First-principles data

With transition-state theory on ωB97M-V//PBE0-D3(BJ), we obtain for the gas-phase reaction TiMe4 + NH3 → TiMe3(NH2) + CH4 (remark: not checked against measurements; the barrier from the reactants' complex may be much higher) a lg(k′/s⁻¹) at 200 °C and 100 Pa coreactant partial pressure, pseudo-first-order of -3.9, a lg(k′/s⁻¹) at 300 °C and 100 Pa coreactant partial pressure, pseudo-first-order of -2.7 and a lg(k′/s⁻¹) at 400 °C and 100 Pa coreactant partial pressure, pseudo-first-order of -1.8.